Formula  Symmetry  System  experiment  Functional  Remark  Result
rhombohedral graphite (C)  -  -1% uniaxial strain along [11-20]  unstrained C (diamond, Fd-3m): highest zone-centre phonon = 1332 cm⁻¹ (single crystal, Raman)  GFN1-xTB (tight binding)  without LO-TO splitting  top optical phonon 1531 cm⁻¹
orthorhombic Ti2IrSi2  Immm  -  -  TM  -  energy of formation -0.91 eV per atom
triclinic AuInTe2  P1  -  -  r2SCAN+D4  doubtful: it includes the strain energy of another functional's geometry  energy of formation -0.25 eV per atom
triclinic H2InIBr4  P1  -  -  PBEsol+D3(BJ)  -  energy of formation -0.81 eV per atom
Cu6SnWSe4S4  Imm2  -  -  PET-OMat-S (machine-learned potential)  -  lowest optical phonon at the zone centre (negative if imaginary) 46.85 cm⁻¹
monoclinic GaSc2Al2N5  C2  -  -  HISS  -  transverse speed of sound in a polycrystal 4.475 km/s; elastic Debye temperature 652.2 K
monoclinic In2TeSe  Cm  +3% uniaxial strain along [010]  -  MACE-MPA-0+D3(BJ) (machine-learned potential)  doubtful: it relaxed to a cell whose proportions differ from the given one's by over 8%; without LO-TO splitting  top optical phonon 187 cm⁻¹
TiHfSSe3  P3m1  -  -  DFT (PBEsol)  doubtful: it includes the strain energy of another functional's geometry  energy of formation -1.29 eV per atom
rhombohedral Li4BaSb2  R-3m  -  -  DFT (PBEsol)  -  energy of formation -0.80 eV per atom
tetragonal GaAl2As2Sb  I-4m2  +2.25% uniaxial strain along [100]  -  r2SCAN meta-GGA  -  energy relative to the unstrained cell 3.932 meV/atom; uniaxial stress, positive in tension 2.240 GPa
V3Ni2  I4/mmm  +2% uniaxial strain along [001], other dimensions held  -  r2SCAN+rVV10  -  computed band gap 0.00 eV
rhombohedral In2Al3AsBi4  R3m  -  -  r2SCAN+SOC  -  energy of formation -0.04 eV per atom